Calculated properties

Au (Fm-3m), interstitial O, most stable site, O next to 4 Au by DFT (r2SCAN) => closest O-Au contact 2.14 Å, shortest distance from O to any Au site of the undistorted host lattice 1.78 Å